With r²SCAN+rVV10, we obtain for AgCd2ScSe2S2 [Cm] a bulk modulus of 35 GPa.
Calculations on melilite-type Ca$_2$ZnSi$_2$O$_7$ with r2SCAN yield a bulk modulus of 100 GPa.
With r²SCAN+rVV10, we obtain for rhombohedral Zn$_3$Cr$_3$O$_8$ (zinc chromium oxide) [R$\bar{3}$m, #166] a bulk modulus of 199 GPa.
Calculations on monoclinic K$_3$Tb(PO$_4$)$_2$ [P2$_1$/m, #11] with r2SCAN yield a bulk modulus of 61 GPa.
Calculations on tetragonal Zn$_3$BeTe$_4$ (zinc beryllium telluride) [I$\bar{4}$2m, #121] with r²SCAN+rVV10 yield a bulk modulus of 54 GPa.
Calculations on tetragonal Ga$_2$AsSe [P4/mmm, #123] with r2SCAN yield a bulk modulus of 77 GPa.
With r²SCAN+rVV10, we obtain for triclinic Ga$_{11}$CrSe$_{30}$ (gallium chromium selenide) [P1, #1] a bulk modulus of 21 GPa.
With r2SCAN, we obtain for monoclinic Sc$_6$SeS$_5$ [C2/m, #12] a bulk modulus of 102 GPa.
With r2SCAN, we obtain for cubic Rh-Ir compound RhIr$_7$ [Fm$\bar{3}$m, #225] a bulk modulus of 367 GPa.
Calculations on tetragonal Ca-Pd-Hg compound CaPdHg$_5$ [P4/mmm, #123] with r2SCAN yield a bulk modulus of 49 GPa.
Calculations on HfB [R-3m] with r2SCAN yield a bulk modulus of 179 GPa.
Calculations on monoclinic Sc$_2$NiGe (scandium nickel germanide) [P2$_1$/m, #11] with r²SCAN+rVV10 yield a bulk modulus of 103 GPa.